Simulation summary

formula	space group	system	functional	remark	result
monoclinic KLaCrO3	C2	+0.8% biaxial strain in the (001) plane	PBEsol	-	longest distance from Cr to its first shell of neighbours 1.994 Å; strain normal to the (001) plane -0.332 %
orthorhombic HfZr2Cr	Pmmm	-2% biaxial strain in the (010) plane	PBEsol	-	longest distance from Cr to its first shell of neighbours 3.416 Å; strain normal to the (010) plane 2.182 %
orthorhombic Cr2OSI2	Pmm2	at 2 GPa	r2SCAN+rVV10	-	longest distance from Cr to its first shell of neighbours 2.315 Å; change in volume -5.353 %
orthorhombic CrO3 (chromium trioxide)	Ama2	-0.8% biaxial strain in the (010) plane	PBE+D3(BJ)	-	longest distance from Cr to its first shell of neighbours 1.754 Å; strain normal to the (010) plane 0.782 %
orthorhombic LiCr3O8	Pnnm	+1% uniaxial strain along [001]	r2SCAN	not the ground state	longest distance from Cr to its first shell of neighbours 1.974 Å; mean transverse strain -0.383 %
CrTiCN	Cm	+2.4% biaxial strain in the (001) plane	PBEsol	-	longest distance from Cr to its first shell of neighbours 2.123 Å; strain normal to the (001) plane -1.361 %
monoclinic KCr3O8	C2/m	-2% uniaxial strain along [001]	PBEsol	-	longest distance from Cr to its first shell of neighbours 1.918 Å; mean transverse strain 0.364 %
Cr2AlB2	Cmmm	-	PBEsol	-	longest distance from Cr to its first shell of neighbours 2.166 Å